{"compound": "indium arsenide", "space_group": "#216", "system": "in hydrostatic tension", "method": "r²SCAN", "remark": "not checked against measurements", "theoretical strength in hydrostatic tension at the first true-stress peak [GPa]": 8.71, "mean linear engineering strain at peak stress [%]": 14, "ideal-strength-to-triaxial-modulus ratio σid/(3B)": 0.051}